DFT results

1. hexagonal GaN, Be-for-Ga substitution, in its lowest form at each charge: DD-r2SCAN (remark: not checked against measurements) ΔV_rel (q = -1, E_F = E_V) -6.6 Å3, trace of the relaxation volume tensor for q = -1, E_F at the CBM -12.6 Å3, ∂E^f/∂ε_biax, (001) plane, tensile ε > 0, q = -1, E_F = VBM 160 meV/%, first derivative of the defect formation energy with respect to tensile strain, [100] uniaxial stress, q = -1, Fermi level pinned at the top of the valence band 54 meV/%